Simulation summary

r²SCAN predicts that the O–vacancy complex (O_P–V_Ga) in 3C-gallium phosphide (charge -2, C3v symmetry, local vibrational mode: the highest of 2, 2-fold degenerate) (remark: the cell may be too small) has a mode kinetic energy fraction on the defect O of 0.85.

r²SCAN predicts that C at the As position (C_As) in zinc-blende aluminum arsenide (charge -1, Td symmetry, local vibrational mode: the 4th highest of 4, mostly of atoms other than the defect's C, 3-fold degenerate, in a phonon gap) has a highest single-atom kinetic energy fraction of the mode among 4 Al neighbors at 2.03 Å from the defect C atom of 0.13, a fraction of the mode's kinetic energy on an Al atom 2.03 Å from the defect's C (2nd largest fraction among 4 such atoms) of 0.13, a mode kinetic energy fraction on Al at 2.03 Å from the defect C atom (3rd highest value among 4 such neighbors) of 0.13, a proportion of the mode's vibrational kinetic energy localized on one Al neighbor 2.03 Å from the C of the defect (4th highest of 4 such neighbors) of 0.12, a mode kinetic energy fraction on the defect C of 0.09 and a mode kinetic energy fraction on the top contributor of 5 nearby As atoms of 0.03.

r²SCAN predicts that the vacancy–H complex (V_Be–H_i) in wurtzite beryllium oxide (P63mc, hexagonal) (charge -1, Cs symmetry, local vibrational mode: the 2nd highest of 3, a bend or wag of H across its bond to O) (remark: may lie within the host's longitudinal optical band) has a mode kinetic energy fraction on the defect H of 0.56, a fractional contribution to the kinetic energy of the mode from one oxygen atom located 1.00 Å from the defect hydrogen of 0.05 and an inclination to the c axis of the motion of the hydrogen atom in the defect of 19 deg.

r²SCAN predicts that the B–H complex (B_Ga–H_i) in zinc-blende gallium arsenide (F-43m, cubic) (charge +1, Cs symmetry, local vibrational mode: the 3rd highest of 6) (remark: the structure may be metastable in r2SCAN) has a mode kinetic energy fraction on the defect B of 0.94, a fractional contribution to the kinetic energy of the mode from one arsenic atom located 1.54 Å from the defect hydrogen of 0.04 and an angular deviation from ⟨111⟩ of the motion of the boron atom in the defect of 6 deg.

r²SCAN predicts that C on P's site next to P on In's site in zinc-blende InP (F-43m) (charge +1, C3v symmetry, local vibrational mode: the 7th highest of 8 found about its light atoms, in a phonon gap) (remark: further local modes may be missing) has a mode kinetic energy fraction on the defect P of 0.24, a weight in the mode's kinetic energy distribution (KED) of a single P at 2.33 Å from the defect P, highest of 3 such atoms of 0.24, a mode kinetic energy fraction on the 2nd largest contributor of the 3 P neighbors 2.33 Å from the defect's P of 0.14, a fraction of the mode's kinetic energy on one P atom 2.33 Å from the defect P (3rd largest among 3 such atoms) of 0.11, a mode kinetic energy fraction on the defect C of 0.07 and a kinetic energy distribution (KED) fraction for the more strongly contributing of 2 In atoms located 2.38 Å from the defect C of 0.04.

r²SCAN predicts that the Ga–Si complex (Ga_Ge–Si_Ge) in diamond-cubic germanium (at the measured lattice, charge -1, C3v symmetry, local vibrational mode: the 2nd highest of 2, 2-fold degenerate) has a mode kinetic energy fraction on the defect Si of 0.79, a fraction of the mode's kinetic energy on a Ge atom 2.40 Å from the defect's Si atom (largest fraction among 3 such atoms) of 0.07, a mode KE fraction on one Ge at 2.40 Å from defect Si (2nd highest of 3 values) of 0.07 and a 3rd highest kinetic energy distribution (KED) fraction among the 3 germanium atoms 2.40 Å from the defect's silicon of 0.07.

r²SCAN gives the B–Ga complex (B_Si–Ga_Si) in 4H-silicon carbide (P63mc, hexagonal) (4H polytype, charge 0, C1 symmetry, local vibrational mode: the highest of 2, mostly of atoms other than the defect's B, in a phonon gap) a fractional contribution to the mode kinetic energy from a C atom in the neighbourhood of the defect of 0.38, a kinetic energy distribution (KED) fraction for one carbon atom 1.70 Å from the defect's boron of 0.26 and a mode kinetic energy fraction on the defect B of 0.04.

r²SCAN predicts that the Si–Te complex (Si_Sb–Te_Sb) in cubic gallium antimonide (charge 0, Cs symmetry, local vibrational mode: the 3rd highest of 3) has a mode kinetic energy fraction on the defect Si of 0.79, a kinetic energy distribution (KED) fraction for one gallium atom 2.44 Å from the defect's silicon of 0.14, a kinetic energy distribution (KED) fraction for one gallium atom 2.42 Å from the defect's silicon of 0.06 and an angular deviation from ⟨110⟩ of the motion of the silicon atom in the defect of 16 deg.

r²SCAN gives the P–P complex (P_Te–P_Te) in zinc-blende cadmium telluride (F-43m, cubic) (charge +2, C1 symmetry, local vibrational mode: the 6th highest of 7 found about its light atoms) a kinetic energy distribution (KED) fraction for one cadmium atom 2.60 Å from the defect's phosphorus of 0.05, a kinetic energy distribution (KED) fraction for one tellurium atom 2.59 Å from the defect's phosphorus of 0.02 and a displacement angle θ relative to ⟨111⟩ (one P of the two in the defect) of 17 deg.

r²SCAN predicts that interstitial O (O_i) in c-indium oxide (charge -2, C3 symmetry, local vibrational mode: the highest of 3, 2-fold degenerate) has a kinetic-energy weight of the mode on the O neighbor 2.61 Å from the defect's O that ranks first of 3 such atoms of 0.03, a share of the mode's kinetic energy on an O 2.61 Å from the defect's O, the 2nd highest in share of 3 such of 0.03 and a fraction of the mode's kinetic energy on the 3rd-highest of the 3 O atoms 2.61 Å from the defect's O of 0.03.

r²SCAN predicts that S on N's site next to a vacancy of Ga in wurtzite GaN (P63mc) (charge -1, C1 but nearly Cs symmetry, local vibrational mode: the 3rd highest of 4, in a phonon gap) has a mode kinetic energy fraction on the defect S of 0.53, a fractional contribution of a nearby nitrogen atom to the kinetic energy of the mode (greater of 2 such contributions) of 0.08, a squared amplitude of the normalised mass-weighted eigenvector on a Ga atom 2.26 Å from the defect S, larger of 2 such values of 0.07, a fraction of the mode's kinetic energy on a Ga atom 2.26 Å from the defect's S atom (smaller fraction of 2 such atoms) of 0.06, a kinetic energy distribution (KED) fraction for one gallium atom 2.24 Å from the defect's sulfur of 0.05 and a squared amplitude of the normalized mass-weighted eigenvector on a nearby N atom (smaller value of 2 such atoms) of 0.03.

r²SCAN gives the S–H complex (S_C–H_i) in carbon (Fd-3m, cubic) (charge 0, Cs symmetry, local vibrational mode: the 2nd highest of 3, a bend or wag of H across its bond to S) a mode kinetic energy fraction on the defect H of 0.96 and an angular deviation from ⟨110⟩ of the motion of the hydrogen atom in the defect of 2 deg.

r²SCAN gives the P–Ti complex (P_Si–Ti_Hf) in hafnium silicate (I41/amd, tetragonal) (charge -1, Cs symmetry, local vibrational mode: the only one, mainly a stretch of O-P) (remark: may lie within the host's longitudinal optical band) a fractional contribution to the kinetic energy of the mode from one oxygen atom located 1.51 Å from the defect phosphorus of 0.55, a mode kinetic energy fraction on the defect P of 0.30 and an inclination to the c axis of the motion of the phosphorus atom in the defect of 59 deg.

r²SCAN predicts that the Al–vacancy complex (Al_Sc–V_Sc) in C-type scandium oxide (charge 0, C1 symmetry, local vibrational mode: the 2nd highest of 2 found about its light atoms, mostly of atoms other than the defect's Al and O) (remark: may lie within the host's longitudinal optical band) has a fractional contribution to the kinetic energy of the mode from one oxygen atom located 1.81 Å from the defect aluminum of 0.21, a fractional contribution to the mode kinetic energy from an O atom in the neighbourhood of the defect of 0.07, a mode kinetic energy fraction on the defect Al of 0.07, a fractional contribution to the kinetic energy of the mode from one oxygen atom located 1.82 Å from the defect aluminum of 0.04 and a fractional contribution to the kinetic energy of the mode from one oxygen atom located 2.04 Å from the defect aluminum of 0.03.

r²SCAN predicts that the P–O complex (P_Ge–O_i) in zinc-blende SiGe (an ordered alloy, charge -1, C2v symmetry, local vibrational mode: the 8th highest of 8, in a phonon gap) has a mode kinetic energy fraction on the defect O of 0.30, a mode kinetic energy fraction on the defect P of 0.07, a squared amplitude of the normalised mass-weighted eigenvector on a Si atom 2.28 Å from the defect P, larger of 2 such values of 0.04, a fraction of the mode's kinetic energy on a Si atom 2.28 Å from the defect's P atom (smaller fraction of 2 such atoms) of 0.04 and an angular deviation from ⟨110⟩ of the motion of the oxygen atom in the defect of 0 deg.

r²SCAN predicts that N on O's site next to N on O's site in MgO (Fm-3m) (charge +4, C2v symmetry, local vibrational mode: the only one, mainly a stretch of N-N) has a fraction of the mode's kinetic energy on the other of the two defect N atoms of 0.51, a proportion of the vibrational mode's kinetic energy carried by one atom of the defect's nitrogen pair of 0.49 and a vibration angle from a ⟨110⟩ direction for the other defect N atom of 1 deg.

r²SCAN gives the Ti–H complex (Ti_Hf–H_i) in HZO (Pc, monoclinic) (polar orthorhombic phase, Hf and Zr in alternate (001) planes, charge -3, C1 symmetry, local vibrational mode: the 2nd highest of 3) a mode kinetic energy fraction on the defect H of 0.98.

r²SCAN predicts that Li on Zn's site next to interstitial Li in wurtzite ZnO (P63mc) (charge 0, Cs symmetry, local vibrational mode: the 2nd highest of 8, shared by the defect's Li and Li) (remark: the structure may be metastable in r2SCAN) has a mode kinetic energy fraction on the defect Li with the longer nearest-neighbor Li–O distance of 0.30, a fraction of the mode's kinetic energy on the defect Li atom that is closer to its nearest O of 0.26, a fractional contribution to the kinetic energy of the mode from one oxygen atom located 1.81 Å from the defect lithium of 0.24, a fractional contribution to the kinetic energy of the mode from one oxygen atom located 1.82 Å from the defect lithium of 0.14 and a displacement angle θ from the c axis (defect Li with the longer nearest-O distance) of 86 deg.

r²SCAN predicts that the Si–O complex (Si_Hf–O_i) in ferroelectric orthorhombic hafnium oxide (charge +2, at a 3-fold site of O, C1 symmetry, local vibrational mode: the 3rd highest of 4) has a modal KE fraction (O neighbor, 1.49 Å from defect O) of 0.02.

r²SCAN gives the O–O complex (O_i–O_i) in A-type lanthanum oxide (charge -2, at a 6-fold site of O, C1 symmetry, local vibrational mode: the 2nd highest of 6, mostly of atoms other than the defect's O and O) a share of the mode's kinetic energy (on an O 2.65 Å from the defect's O, the 4th highest in share of 4 such) of 0.02.

r²SCAN gives the La–H complex (La_Zr–H_i) in zircon-type ZrSiO4 (charge 0, C1 symmetry, local vibrational mode: the 2nd highest of 4, a bend or wag of H across its bond to O) a mode kinetic energy fraction on the defect H of 0.90, a fractional contribution to the kinetic energy of the mode from one oxygen atom located 0.99 Å from the defect hydrogen of 0.05, a fractional contribution to the mode kinetic energy from a Si atom in the neighbourhood of the defect of 0.02 and an inclination to the c axis of the motion of the hydrogen atom in the defect of 63 deg.

r²SCAN predicts that N at the Se position (N_Se) in zinc-blende ZnSe (charge -1, Td symmetry, local vibrational mode: the only one, 3-fold degenerate) has a mode kinetic energy fraction on the defect N of 0.92, a fraction of the mode's kinetic energy on a Zn atom 1.97 Å from the defect's N atom (largest fraction among 4 such atoms) of 0.02, a mode KE fraction on one Zn at 1.97 Å from defect N (2nd highest of 4 values) of 0.02, a 3rd highest kinetic energy distribution (KED) fraction among the 4 zinc atoms 1.97 Å from the defect's nitrogen of 0.02 and a 4th largest fractional contribution to the mode kinetic energy among the 4 Zn neighbours 1.97 Å away from the N of the defect of 0.02.

r²SCAN predicts that the Si–Zn complex (Si_Ga–Zn_Ga) in CuAu-type InGaAs2 (In and Ga in alternate (001) planes (the real alloy is mostly random), charge 0, Cs symmetry, local vibrational mode: the highest of 3) has a mode kinetic energy fraction on the defect Si of 0.83, a fractional contribution to the kinetic energy of the mode from one arsenic atom located 2.38 Å from the defect silicon of 0.10, a fractional contribution to the kinetic energy of the mode from one arsenic atom located 2.41 Å from the defect silicon of 0.04 and an inclination to the c axis of the motion of the silicon atom in the defect of 77 deg.

r²SCAN predicts that Re on W's site next to interstitial H in 2H-WSe2 (P63/mmc) (2H polytype, at the measured lattice, charge +1, C2v symmetry, local vibrational mode: the highest of 3) has a mode kinetic energy fraction on the defect H of 1 and an inclination to the c axis of the motion of the hydrogen atom in the defect of 90 deg.